First-principles data

According to r2SCAN, Pb2MgZnS4 (Pmmm) has a theoretical density of 5.870 g/cm³, a mean NN distance of 2.808 angstrom, an a of 3.989 angstrom, a b of 5.620 angstrom, a lattice parameter c of 7.978 angstrom and an average of the 6 shortest interatomic distances from the S site of 2.817 angstrom. According to SevenNet-l3i5 (machine-learned potential), In4NAs3 (P3m1) has an average volume per atom of 25.7 Å³ per atom.